{"compound": "In2S3", "space_group": "Cm, No. 8", "system": "2D slab, 1 ML", "method": "r2SCAN+D3(BJ)", "cleaving energy [J m⁻²]": 0.3}
{"compound": "SnSSe", "space_group": "P6_3mc, No. 186", "system": "2D slab, 1 ML", "method": "LDA", "cleaving energy [J m⁻²]": 0.2}